Computed values

compound	space group	method	average volume per atom [Å³ per atom]
HfSiC2	P63mc	LDA	12.7